Calculated properties

* wurtzite GaN (P63mc), Rh_i center, μ_tot(q = +3) = 0 μB, μ_tot(q = +2) = 1 μB: DD-r2SCAN mass-weighted displacement ΔQ between the charge states (+3/+2) 2.14 amu^½ Å, largest displacement of an atom between the charge states (+3/+2) 0.18 Å